Simulation summary

Crystal  Symmetry  Method  Result
Sm2LuSi6N11  P4bm, no. 100  DFT-r2SCAN  compression modulus 152 GPa
Ta7O16(BO3)  Pm  DFT-r2SCAN  ΔEf -3.00 eV/atom